Computed values

NiAs-type TiSe, Cd$_\text{Ti}$, 1/18 substitution; r²SCAN; D(E) averaged from about 0.4 eV below to about 0.4 eV above E$_F$ 0.745 states/eV per atom
Au$_4$LaBa(11-20) in P6/mmm, #191, d$_{slab}$ = 9.5 Å; r²SCAN; surface formation energy 0.86 J/m2
Zn6Se4TeS in C222; GGA-PBEsol; bulk modulus B 62 GPa
tetragonal SrHfO3 in I4/mcm, In substituting for Sr, 1 in 8; GGA-PBEsol; ΔE$_{sub}$ 5.41 eV
SnPO3F in P21/c, sheet, 1 layer; r²SCAN+rVV10; E$_{vac}$ − E$_{CBM}$ 2.65 eV
Pt$_3$PdGe$_2$(1 1 0) in Pmc2$_1$, #26, d$_{slab}$ = 9.9 Å; GGA-PBEsol; electron work function 4.94 eV
Hf2TiSnS8 in C2/m; r²SCAN (remark: doubtful); average electron effective mass 0.62 m₀
ordered CsCl$_{0.25}$I$_{0.75}$ in Cmmm, #65, K$_\text{Cs}$ (next to 1 Cl and 5 I), 1/16 substitution; GW (G0W0 from r²SCAN); calculated maximum gap around the Fermi energy 6.050 eV; calculated HOMO-LUMO gap 6.050 eV
PdRuZr$_2$ in P4/mmm, #123, Zr$_\text{Pd}^{0}$, 32-atom simulation cell, with respect to the elemental phases; PET-OMat-S (machine-learned potential); E$_f$ 1.53 eV
AlTiRh$_3$Ir$_3$ in Fmmm, #69; PET-OMAD-S (machine-learned potential); bulk modulus B 263 GPa
V$_5$Ta$_5$Ge$_6$ in Amm2, #38, Sn$_\text{Ge}$ (site 2 of 4), 1/12 substitution; r²SCAN; a-axis length 5.022 Å; b lattice parameter 12.94 Å; unit-cell edge length c 7.535 Å; mean distance between the dopant and its 11 nearest neighbours 2.769 Å; relative change in mean atomic volume 1.543 %
Al$_3$V$_2$(1 1 0) in P4$_1$32, #213, d$_{slab}$ = 9.4 Å; r²SCAN; average nearest-neighbour interatomic distance 2.504 Å; z$_{max}$ − z$_{min}$ of the slab's atomic positions 8.517 Å; shortest nearest-neighbor distance 1.895 Å
NiYLa$_2$ in P4mm, #99, Fe$_\text{Ni}$, 1/8 substitution; BEEF-vdW (remark: doubtful: it includes the strain energy of another functional's geometry); ΔE$_{sub}$ 1.21 eV
NiSi in Pmmn, Ga substituting for Si, 1 in 16; SevenNet-0 (machine-learned potential) (remark: doubtful: it relaxed to a cell whose proportions differ from the given one's by over 8%); ΔE$_{sub}$ 0.31 eV
Zn$_2$SrK$_2$S$_4$ in C2/m, #12; PBEsol+D3(BJ); directional harmonic mean hole mass ⟨1/m$_h$*⟩⁻¹ 0.916 m₀
PdPtFe$_2$(1 1 0) in P4/mmm, #123, d$_{slab}$ = 9.5 Å; GGA-PBEsol; surface formation energy 2.37 J/m2